Calculated properties

An O atom (bonded to 3 In and 1 Ga; 3.86 Å from the defect) (the lower in coupling of 2 such) at interstitial H (charge -1; as a hydroxyl; nearest metals Ga at 2.3 Å, In at 2.6 Å, Ga at 2.7 Å, In at 3.0 Å and Ga at 3.5 Å) in a-In-Ga-O (cation ratio In:Ga = 2:1) was studied in LAK on r2SCAN geometries (remark: such values missed their lab check; a learned potential made the glass; it may ionize in a larger cell; metals trap two of the electrons, and in HSE06 such forms are almost never as stable as charge +1; includes a lasting rearrangement of the glass), where its ¹⁷O quadrupolar coupling constant C_Q equals -2.01 MHz.

An O atom (bonded to 1 In, 1 Ga and 2 Zn at 1.88 to 2.35 Å) in amorphous 1:2:1 indium-gallium-zinc oxide (defect-free, quenched sample 3) was studied in DFT-r2SCAN (remark: such values missed their lab check; a learned potential made the glass), where its ¹⁷O quadrupolar coupling constant C_Q equals 1.60 MHz and its asymmetry ηQ of the quadrupole coupling tensor equals 0.78.

Within r2SCAN+rVV10, one Au atom on suspended graphene containing a single C vacancy (where it lands) (remark: this method missed its lab check) is found to have an out-of-plane distance from the center plane of the sheet of 1.54 angstrom.

Within r2SCAN ΔSCF on r2SCAN+rVV10 geometries, a C atom (bonded to 3 H and N; one of 8 alike) of intact adsorbed Sn(NMe2)4 on bare Si(100), with buckled dimers (p(2×2)) (coverage 0.85 per nm²) (remark: not checked against measurements; at best metastable, as a reacted form is lower) is found to have a C 1s core-level shift (CLS) referenced to C with 3 H and one N as bonded neighbors in the isolated Sn(NMe2)4 molecule of -0.72 eV, a C 1s core-level shift in the initial-state approximation, referenced to C bonded to 3 H and N in gaseous tetrakis(dimethylamino)tin of 1.25 eV and a final-state (screening) part of the C 1s shift (relative to C bonded to 3 H and N in gaseous Sn(NMe2)4) of -1.97 eV.